First-principles data

* alpha-BeH2 (Ibam): r2SCAN0 calculated bandgap 7.79 eV